When a free-standing (-111) film of 6 cation layers cut from monoclinic (P21/c) ZrO2 (bare, doped with 2 Gd for Zr and 1 O vacancy per 44 Å² cell, dopants in the second cation layer) is calculated with r2SCAN on r2SCAN+rVV10 geometries (remark: the same calculation in r2SCAN+rVV10 missed its lab check), the energy of segregation from the middle of the film (negative if exothermic) is -0.311 eV per Gd.
We ran r2SCAN+rVV10 on an unsupported 6-cation-layer HfO2 (-111) slab cleaved from the monoclinic P21/c phase (bare slab, 2 Gd_Hf + 1 V_O per 44 Å² cell, Gd in the 2nd cation layer) (remark: this method missed its lab check) and found that its energy of segregation from the middle of the film (negative if exothermic) is -0.342 eV per Gd.
We ran r2SCAN+rVV10 on a slab model of the orthorhombic Pca21 Hf0.5Zr0.5O2 (001) surface (free-standing, 6 cation layers) (polar axis c, Hf and Zr in alternate planes, 1×2 cell, with 2 × (OH⁻ added on the positive face and H⁺ added on the negative face), doped with 2 Gd for Hf and 1 O vacancy per 53 Å² cell, dopants in the outermost cation layer at the polarization's negative face) (remark: this method missed its lab check; the doped film is only metastable with the dopants in the middle) and found that its energy of segregation from the middle of the film (negative if exothermic) is -0.603 eV per Gd.